First-principles data

ilmenite-type calcium metastannate, sodium substitutional on calcium (NaCa), 1 in 8
functional: MACE-MPA-0 (machine-learned potential)
substitution energy E_sub: 3.46 eV

Co4 Mn1 Y1 in F4̄3m, iron substitutional on manganese (FeMn), 1 in 4
functional: GGA-PBEsol
substitution energy E_sub: 0.14 eV

PtOF2, Cl substituting for F (2-fold site) in a sheet, 1 in 16
functional: SOGGA
remark: doubtful: it includes the strain energy of another functional's geometry
substitution energy E_sub: 1.09 eV

Mn1 Se4 Yb2 in I4₁/amd, bismuth substitutional on manganese (BiMn), 1 in 4
functional: MS-B86bl
remark: doubtful: it includes the strain energy of another functional's geometry
substitution energy E_sub: 1.99 eV

In2Ga2NSb3 in C2, S substituting for N, 1 in 4
functional: GGA-PBEsol
substitution energy E_sub: -1.00 eV

rock-salt indium(II) telluride, iron substitutional on indium (FeIn), 1 in 16
functional: r²SCAN
remark: doubtful: the run may have ended in a false, metastable or unconverged electronic or spin state
substitution energy E_sub: 1.27 eV

Pt2 S1 Se1 in P4̄m2, oxygen substitutional on sulfur (OS), 1 in 8
functional: MACE-MPA-0 (machine-learned potential)
substitution energy E_sub: 0.63 eV

Al3 Ge1 V12 in Pmmm, zinc substitutional on aluminum (Zn_Al) (site 2 of 2), 1 in 6
functional: r²SCAN
substitution energy E_sub: 0.76 eV

MnAl (manganese aluminum) in P4/mmm, platinum substitutional on aluminum (PtAl), 1 in 16
functional: HSE
remark: doubtful: it includes the strain energy of another functional's geometry
substitution energy E_sub: -1.92 eV

Al2 Ga1 P3 in P31m, germanium substitutional on gallium (GeGa), 1 in 6
functional: DFT-LDA
remark: doubtful: it includes the strain energy of another functional's geometry
substitution energy E_sub: 1.40 eV

D022 TaPd₃, silver substitutional on tantalum (AgTa), 1 in 9
functional: PET-OMat-S (machine-learned potential)
substitution energy E_sub: 1.09 eV

beta-cadmium(II) oxalate, boron substitutional on carbon (BC), 1 in 8
functional: HSE
substitution energy E_sub: -0.34 eV